Simulation summary

## Na2NiO3 (sodium nickel oxide) (space group C2/m)
RPA@r2SCAN results
remark: doubtful: it includes the strain energy of another functional's geometry
heat of formation: -1.3 eV/atom

## CeNF (space group R-3m), +5.4% shear, axes [1-100] and [0001]
HSE06 results
remark: doubtful
conduction-band effective mass: 4.69 m0

## Au-Bi compound AuBi (space group P4/mmm)
PBEsol results
volume per atom: 23 Å3/atom

## ZrNiSi (space group P-62m)
r²SCAN results
heat of formation: -0.9 eV/atom

## C4H20B4Cl2N2O6 (space group P-1), at 0.5 GPa
rVV10 results
volume per atom: 9 Å3/atom

## In4NP2Sb (space group P3m1), P3m1 atomic arrangement with 10% mixed pairs
MS-PBEl results
remark: doubtful: it includes the strain energy of another functional's geometry
heat of formation: 0.1 eV/atom

## Sc4CoAg2Ga (space group R-3m)
PBEsol results
frequency of the lowest Γ-point optical mode (negative values denote imaginary frequencies): 62.87 cm^-1

## V4ZrS10 (vanadium zirconium sulfide) (space group P-3m1), biaxial ε∥ = -1%, (0001) plane
LDA results
density of states N(E) averaged over approximately EF ± 0.4 eV: 0.658 states/eV per atom
spin polarization near the Fermi level: 11.70 %
max. atomic spin moment ms: 0.488 Bohr magnetons

## La2LiO3H (space group Immm)
rVV10 results
remark: doubtful: it includes the strain energy of another functional's geometry
heat of formation: -2.8 eV/atom

## MoTaCN (space group P3m1), P3m1 atomic arrangement with 6% mixed pairs
r²SCAN results
heat of formation: -0.6 eV/atom

## TiZnGa2 (space group P4/mmm)
SevenNet-l3i5 (machine-learned potential) results
K0: 101 GPa

## SnSb3 (tin antimonide) (space group R-3m)
PBEsol results
volume per atom: 29 Å3/atom

## MoTa2Nb4 (space group C2/m), at 3 GPa
PBEsol results
volume per atom: 17 Å3/atom

## Ti2CoPt2CuAl2 (space group P-4m2)
TM results
remark: not the ground state
magnetic moment: 0.3 μB per atom

## MgZn3SSe3 (space group P3m1)
LDA results
heat of formation: -0.8 eV/atom

## V2Ti2O7 (space group Fd-3m)
CHGNet 0.3.0 (machine-learned potential) results
Voigt–Reuss–Hill shear modulus: 53.59 GPa
E_VRH: 147.1 GPa
elastic constant C11: 335.9 GPa
elastic constant C12: 121.1 GPa
elastic constant C44: 32.29 GPa
Poisson's ratio (Voigt–Reuss–Hill average): 0.373

## MnNF (space group Pmn21)
PBEsol+U results
magnetic moment: 0.0 μB per atom

## Y5Mo2O12 (yttrium molybdenum oxide) (space group C2/m)
PBEsol results
magnetic moment: 0.1 μB per atom

## Zn2GeSiAs4 (space group I-42m)
MACE-MPA-0 (machine-learned potential) results
remark: without LO-TO splitting
highest-frequency Γ mode without LO–TO splitting: 361 cm^-1

## Mo-Co-Cu compound MoCo4Cu (space group I422)
PBEsol results
reflectivity at 589 nm: 62.64 %
n(193 nm): 1.187

## HfCo2NiSi5 (space group P3m1), +1.6% uniaxial strain along [0001]
SOGGA results
density of states N(E) averaged over approximately EF ± 0.2 eV: 0.384 states/eV per atom
strain energy Es: 1.642 meV/atom
uniaxial stress σ (positive in tension): 2.774 GPa

## BaBF5 (space group Pmn21), biaxial ε∥ = +1%, (001) plane
PBEsol results
volume per atom: 14 Å3/atom

## La2InO2 (space group I4/mmm)
HSE06 results
calculated energy band gap: 0.0 eV

## C6H4BClF3PO2 (space group C2/c)
rVV10 results
Voigt–Reuss–Hill shear modulus: 3.05 GPa
E_VRH: 8.13 GPa
Poisson's ratio (Voigt–Reuss–Hill average): 0.332